amorphous In-Ga-Zn oxide (In:Ga:Zn = 5:1:3), In atom (bonded to 5 O; 2.57 Å from the defect) at interstitial H (charge -1; as a hydroxyl; nearest metals Zn at 2.6 Å, Zn at 2.6 Å, In at 2.6 Å, In at 2.6 Å and Ga at 2.7 Å) | LAK on r2SCAN geometries (remark: such values missed their lab check, which had only other elements; a learned potential made the glass; metals trap two of the electrons, and in HSE06 such forms are almost never as stable as charge +1; includes a lasting rearrangement of the glass; the sign means little, as η is near 1) | quadrupole coupling C_Q of ¹¹⁵In: -180 MHz
wurtzite AlN in P6_3mc, hafnium at the aluminum position, total magnetic moment 1 μB for q = 0 and 2 μB for q = -1 | DD-r2SCAN + one-dimensional multiphonon theory with HSE06 coupling (remark: the spin is unsure; such values missed their lab check badly, and real capture can be far faster) | direct multiphonon capture cross-section at 300 K (electron capture at charge 0): 1e-14 cm²
single Ge interstitial in amorphous sp² BN, total charge +2, EF halfway between the band edges, sample mean over cells with the metal at each cell's lowest-energy site | DD-PBE0 on r2SCAN geometries (remark: not checked against measurements; the glass is a bond-switching model; the glass settled further in some cells) | solution energy (against a free Ge atom): -3.16 eV
F/Nb(110) with 6.5 F atoms nm⁻² adsorbed on the originally clean surface, reaction 1/2 F2(g) → F(surface), A = 0.92 nm² per surface cell | r2SCAN+rVV10 (remark: this method missed its lab check) | mean reaction energy (from zero up to this coverage): -5.17 eV | mean reaction energy (from 4.3 per nm² up to this coverage): -5.23 eV
wurtzite GaN in P6_3mc, pair made of arsenic at the nitrogen position and fluorine at an interstitial site, charge 0, spin 1/2, about Cs symmetry, nucleus: As with 1 F at 2.15 Å and 4 Ga at 2.30 to 2.40 Å, part of the defect and with the most spin | PBEsol on HSE06 geometries (remark: this charge is never the stable one) | quadrupole coupling eQVzz/h of ⁷⁵As: 219 MHz | net spin on the atom (in its Voronoi cell): 0.333 electrons
tetragonal NbAs in I4_1md, unsupported 4.12-nm-thick nanosheet with (001) faces, made, thickness: 28 atomic layers, surfaces: nonequivalent, top termination: Nb, temperature: 300 K, current direction: less conductive in-plane <100> | PBEsol on rescaled r2SCAN geometries (remark: not checked against measurements) | ballistic conductance per width: 9.99 G₀/nm | ballistic conductance per cross-sectional area: 0.189 ×10¹⁵ S/m² | ratio to the bulk's ballistic conductance per area: 3.48 | ratio to the bulk's conductivity (at the same constant relaxation time): 2.71 | share of the ballistic conductance in the majority spin channel: 50 %
Al diffusion along the coincidence interface of Cu(111) with Ta-terminated trigonal Ta2N(0001), domain-matched at 13:9 surface unit cells, 13.9° twist, Ta2N carrying strains of -1.2% and -1.2% | r²SCAN (remark: this method missed its lab check; an idealized interface) | energy of the substitutional Al above the most stable state of Al there: 0.00 eV | energy of the pair of substitutional Al and a vacancy on Cu sites above the most stable state of Al there: 0.24 eV
amorphous multicomponent oxide with In, Ga and Zn cations in a mole ratio of 2:3:1, Ga atom (bonded to 4 O; 3.57 Å from the defect) at an O vacancy holding two H (charge 0; as two H on metals; the missing O was bonded to 1 In, 2 Ga and 1 Zn; nearest metals Ga at 2.0 Å, Ga at 2.2 Å, In at 2.3 Å, Zn at 2.8 Å and Ga at 3.4 Å) | r²SCAN (remark: not checked against measurements; a learned potential made the glass; with the core hole its sign may differ) | initial-state Ga 1s binding-energy shift (relative to its element's mean in the defect-free film): -0.51 eV | initial-state Ga 1s binding-energy shift (relative to the same atom without the defect): 0.07 eV